crystal	symmetry	system	theory	remark	result	expt.
CdZnSeTe	Pmm2	-0.8% biaxial strain in the (100) plane	PBE	-	wavenumber of the lowest-lying optical phonon at the Brillouin zone centre (negative if imaginary) 46.18 cm^-1	-
Li4OS	P-43m	-	MACE-MPA-0 (machine-learned potential)	-	wavenumber of the lowest-lying optical phonon at the Brillouin zone centre (negative if imaginary) 117.2 cm^-1	-
Cr3Re	P4/mmm	-	PET-OMat-S (machine-learned potential)	-	wavenumber of the lowest-lying optical phonon at the Brillouin zone centre (negative if imaginary) 42.61 cm^-1	-
trigonal BGaP<sub>2</sub>	P3m1	biaxially strained by +2% in the (0001) plane	PW91	-	wavenumber of the lowest-lying optical phonon at the Brillouin zone centre (negative if imaginary) 118.1 cm^-1	-
hexagonal ordered Si<sub>0.5</sub>Ge<sub>0.5</sub>	P6<sub>3</sub>/mmc	-	Tersoff (force field)	-	wavenumber of the lowest-lying optical phonon at the Brillouin zone centre (negative if imaginary) 76.73 cm^-1	-
rhombohedral ordered In<sub>0.5</sub>Al<sub>0.5</sub>N	R3m	-	PET-OMat-S (machine-learned potential)	-	wavenumber of the lowest-lying optical phonon at the Brillouin zone centre (negative if imaginary) 144.8 cm^-1	-
trigonal Li<sub>2</sub>MgO<sub>8</sub>P<sub>2</sub>Sr	P-3	-	PBE	-	wavenumber of the lowest-lying optical phonon at the Brillouin zone centre (negative if imaginary) 90.36 cm^-1	-
trigonal ordered AuCl<sub>0.5</sub>Br<sub>0.5</sub>	P3m1	-	SevenNet-l3i5 (machine-learned potential)	doubtful: it relaxed to a cell whose proportions differ from the given one's by over 8%	wavenumber of the lowest-lying optical phonon at the Brillouin zone centre (negative if imaginary) -75.82 cm^-1	-
orthorhombic ordered W<sub>0.5</sub>Mo<sub>0.5</sub>	Cmmm	under biaxial strain of -3.6% in the (001) plane, other dimensions fixed	WC	-	wavenumber of the lowest-lying optical phonon at the Brillouin zone centre (negative if imaginary) 158.7 cm^-1	-
cubic HfO<sub>6</sub>SnSrTi	F-43m	-	PBE	-	wavenumber of the lowest-lying optical phonon at the Brillouin zone centre (negative if imaginary) -143.0 cm^-1; orientationally averaged electronic relative permittivity ε<sub>r</sub>,∞ 6.678	-
GeBiSbTe4	No. 119	-	SevenNet-0 (machine-learned potential)	-	wavenumber of the lowest-lying optical phonon at the Brillouin zone centre (negative if imaginary) -73.36 cm^-1	-
hexagonal Ge	P6<sub>3</sub>/mmc	-	PBEsol	-	wavenumber of the lowest-lying optical phonon at the Brillouin zone centre (negative if imaginary) -37.38 cm^-1	-
rhombohedral BaO<sub>3</sub>Ti	R3m	-	r²SCAN	-	wavenumber of the lowest-lying optical phonon at the Brillouin zone centre (negative if imaginary) 170.4 cm^-1; orientationally averaged electronic relative permittivity ε<sub>r</sub>,∞ 5.255; n<sub>∞</sub> (orientational average) 2.292; optical birefringence (extraordinary minus ordinary) -0.110	BaO3Ti (P4mm): electronic permittivity 5.76 (approximate, square of visible refractive index 2.4), refractive index 2.4 (average), size of the birefringence 0.07 (single crystal)
rhombohedral MgN<sub>2</sub>Sn	R3m	-	PBEsol	-	wavenumber of the lowest-lying optical phonon at the Brillouin zone centre (negative if imaginary) 119.0 cm^-1	-
rock-salt AlN	-	+1% [111] uniaxial strain	PBE+D3	-	wavenumber of the lowest-lying optical phonon at the Brillouin zone centre (negative if imaginary) 450.8 cm^-1	-
GeSb2S4	R-3m	-	rVV10	-	wavenumber of the lowest-lying optical phonon at the Brillouin zone centre (negative if imaginary) 12.03 cm^-1	-
monoclinic O<sub>6</sub>Sr<sub>2</sub>TeZn	C2/m	-	SevenNet-0+D3(BJ) (machine-learned potential)	-	wavenumber of the lowest-lying optical phonon at the Brillouin zone centre (negative if imaginary) 57.83 cm^-1	-
W2Mo2S5Se3	P3m1	+3.6% biaxial strain in the (0001) plane, other dimensions held	PET-MAD-S 1.6+D3(BJ) (machine-learned potential)	-	wavenumber of the lowest-lying optical phonon at the Brillouin zone centre (negative if imaginary) 11.29 cm^-1	-
hexagonal HfMoN<sub>2</sub>	P-6m2	-	r²SCAN	-	wavenumber of the lowest-lying optical phonon at the Brillouin zone centre (negative if imaginary) 85.19 cm^-1	-
TaNbN2	Imm2	-	PBEsol	-	wavenumber of the lowest-lying optical phonon at the Brillouin zone centre (negative if imaginary) 194.7 cm^-1	-
monoclinic Al<sub>3</sub>As<sub>2</sub>InSb<sub>2</sub>	C2	-	PET-OMAD-S+D3(BJ) (machine-learned potential)	-	wavenumber of the lowest-lying optical phonon at the Brillouin zone centre (negative if imaginary) 53.54 cm^-1	-
tetragonal Ag<sub>2</sub>GeMnS<sub>4</sub>	I-42m	-	PET-OMat-S (machine-learned potential)	not the ground state	wavenumber of the lowest-lying optical phonon at the Brillouin zone centre (negative if imaginary) -60.95 cm^-1	-
monoclinic HfN<sub>3</sub>Zr<sub>2</sub>	P2/m	-	SevenNet-0 (machine-learned potential)	-	wavenumber of the lowest-lying optical phonon at the Brillouin zone centre (negative if imaginary) 69.61 cm^-1	-
trigonal Cl<sub>6</sub>Cs<sub>2</sub>HfW	P-3m1	-	PBE	-	wavenumber of the lowest-lying optical phonon at the Brillouin zone centre (negative if imaginary) -120.9 cm^-1	-
chalcopyrite CuGaSe2	I-42d	+1% uniaxial strain along [110]	PBEsol	-	wavenumber of the lowest-lying optical phonon at the Brillouin zone centre (negative if imaginary) 63.03 cm^-1	-
tetragonal GeIrRuSi	P4mm	under biaxial strain of +1% in the (001) plane, other dimensions fixed	PBEsol	-	wavenumber of the lowest-lying optical phonon at the Brillouin zone centre (negative if imaginary) 44.98 cm^-1	-
NbRu	P4/mmm	-1% uniaxial strain along [110]	PBEsol	-	wavenumber of the lowest-lying optical phonon at the Brillouin zone centre (negative if imaginary) 137.5 cm^-1	-
rutile TiO2	P42/mnm	-2.4% uniaxial strain along [001], other dimensions held	PBE	-	wavenumber of the lowest-lying optical phonon at the Brillouin zone centre (negative if imaginary) 94.95 cm^-1; orientationally averaged electronic relative permittivity ε<sub>r</sub>,∞ 7.773; n<sub>∞</sub> (orientational average) 2.788	unstrained TiO2 (rutile, P42/mnm): electronic permittivity 7.33 (low temperature), refractive index 2.584 (at 618 nm)
monoclinic ordered Sn<sub>0.5</sub>Si<sub>0.5</sub>O<sub>2</sub>	Cc	-	MACE-MPA-0 (machine-learned potential)	-	wavenumber of the lowest-lying optical phonon at the Brillouin zone centre (negative if imaginary) 47.87 cm^-1	-
α-GeTe	R3m	at 1.5 GPa	LDA	-	wavenumber of the lowest-lying optical phonon at the Brillouin zone centre (negative if imaginary) 74.63 cm^-1	-
β-CSi	-	biaxially strained by +1% in the (001) plane	non-SCC DFTB (tight binding)	-	wavenumber of the lowest-lying optical phonon at the Brillouin zone centre (negative if imaginary) 694.3 cm^-1	-
rhombohedral Al<sub>2</sub>GaIn<sub>2</sub>P<sub>5</sub>	R3m	+2.4% [1-100] uniaxial strain	PBEsol	-	wavenumber of the lowest-lying optical phonon at the Brillouin zone centre (negative if imaginary) 41.79 cm^-1	-